{"compound": "reaction Ru(hfac)2(CO)2* → Ru(hfac)2(CO)* + CO* on Ru(0001) precovered with 13.2 Al per nm²", "system": "1.59 nm² cell, hfac: hexafluoroacetylacetonate", "method": "rev-vdW-DF2", "remark": "this method missed its lab check on clean surfaces' barriers; the surface itself rearranges; the search may have missed a lower arrangement of the layer; it binds differently on the clean surface", "ΔETS relative to the clean surface (gas-phase reference for both) [eV]": 0.59}